First-principles data

Q: What does r²SCAN give for a (110) slab of ScMgIr2 in Fm-3m, no. 225?
A: The E_surf is 1.99 J/m².

Q: What does r²SCAN give for FeNi8Ga3 in P4/mmm, no. 123?
A: The formation energy is -0.27 eV/atom.

Task: estimate the r²SCAN+rVV10 result for CsRh2In2 in P4/nmm.
Answer: formation energy -0.19 eV/atom

Task: estimate the HSE result for Zn3BeAl8O16 in P-4m2, no. 115.
Answer: calculated band gap 6.40 eV

Task: estimate the r²SCAN result for RePt2 in P-3m1, no. 164.
Answer: theoretical density 21.29 g/cm3, energy above the convex hull of competing phases 99 meV/atom, atomization energy per atom 6.37 eV/atom and D(EF) 0.89 per eV per atom

Q: What does r²SCAN+rVV10 give for a (111) slab of LiPtIn2 in Fm-3m, no. 225?
A: The E_surf is 0.98 J/m².

Task: estimate the r²SCAN+rVV10 result for a (100) slab of MgTi2O2(AsO4)2 in P21/c, no. 14 (against: Si).
Answer: ionisation potential from a semi-local functional 8.65 eV and electron affinity χ from a semilocal functional 4.90 eV

Q: What does r²SCAN give for a (010) slab of NaLaTa2O7 in Cmc21, no. 36?
A: The valence band maximum below the vacuum level is 6.56 eV.

Task: estimate the HSE result for ZrSi3S8 in P21, no. 4.
Answer: calculated direct band gap 2.20 eV and calculated energy gap including spin-orbit interaction 2.18 eV

Task: estimate the HSE result for Pb15RhS32 in P1, no. 1.
Answer: theoretical density 6.13 g/cm3 and energy above the convex hull of competing phases 86 meV/atom

Task: estimate the r²SCAN result for a (001) slab of Ta9Nb2Pb in P4/nmm, no. 129.
Answer: E_surf 0.18 J/m²

Task: estimate the r²SCAN result for GaSnSbO6 in Pnc2.
Answer: calculated band gap 2.23 eV

Task: estimate the r²SCAN result for the (01-12) surface of LaMo6Te8 in R-3.
Answer: electron work function 4.92 eV

Q: What does r²SCAN+rVV10 give for Ge6O11(TeO3) in P21, no. 4?
A: The magnetization M is 0.00 Bohr magnetons per atom.

Task: estimate the r²SCAN result for a (31-1) slab of Sc2Rh3Al9 in C2/c, no. 15 (remark: perhaps lowered by a distortion).
Answer: E_surf 1.68 J/m²

Task: estimate the r²SCAN result for a (11-20) slab of Sc2Hf3Ir3Cu2Sn2Sb3 in R3m, no. 160.
Answer: electron work function 4.12 eV

Q: What does r²SCAN+rVV10 give for CaNiBN in P4/nmm?
A: The E_surf for the lowest-energy termination of the most easily formed face is 0.96 J/m² and the work function ϕ of the energetically favoured termination of the easiest-to-form crystal face is 1.83 eV.

Task: estimate the r²SCAN result for GdAl23Si6O48 in Pm, no. 6.
Answer: formation energy -3.19 eV/atom

Q: What does r²SCAN give for the (331) surface of IrPdGa2 in Fm-3m?
A: The E_surf is 0.89 J/m².

Task: estimate the GGA-PBEsol result for interstitial H in TaNiB2 in Cmcm.
Answer: binding energy Eb of one inserted H atom -1.01 eV, excess volume of the cell with one added H atom over the pristine cell 2.5 Å^3 and Δμ_tot of the cell upon incorporation of a single H atom 0.00 Bohr magnetons

Q: What does r²SCAN give for a (010) slab of TaMo2Ga2B4 in Immm, no. 71?
A: The electron work function is 3.96 eV.

Task: estimate the HSE result for Li7YZr2N6 in P-31m, no. 162.
Answer: calculated direct band gap 3.29 eV and calculated energy gap including spin-orbit interaction 2.61 eV

Task: estimate the r²SCAN result for a (10-11) slab of Nb2Co3Al in P63/mmc, no. 194.
Answer: E_surf 2.63 J/m²

Task: estimate the r²SCAN result for FeNi7N in P1.
Answer: K0 211 GPa

Task: estimate the HSEsol result for BeIn15As15Te in Cm, no. 8.
Answer: volume 27.2 Å³ per atom

Q: What does r²SCAN give for a (001) slab of CaGe2S5 in Cmce, no. 64?
A: The valence band maximum below the vacuum level is 6.66 eV.

Task: estimate the r²SCAN result for B2 MgAu in Pm-3m, no. 221.
Answer: magnetization M 0.00 Bohr magnetons per atom

Q: What does r²SCAN give for Sc3Ru2GaGe2 in Cmcm, no. 63?
A: The K0 is 117 GPa.

Q: What does r²SCAN+rVV10, for its lowest face give for K2BaGa4Si8Te24 in P422, no. 89?
A: The surface energy is 0.20 J/m².

Q: What does r²SCAN give for Mg4NbRh4Ga in Cmmm, no. 65?
A: The magnetization M is 0.00 Bohr magnetons per atom.

Q: What does r²SCAN+rVV10 give for KLaCu2Sb2S6 in Pmn21, no. 31?
A: The formation energy is -0.93 eV/atom.

Task: estimate the r²SCAN+rVV10 result for Cs2Ag in P-3m1, no. 164.
Answer: theoretical density 2.91 g/cm3, energy above the convex hull of competing phases 142 meV/atom, atomization energy per atom 1.43 eV/atom and D(EF) 0.70 per eV per atom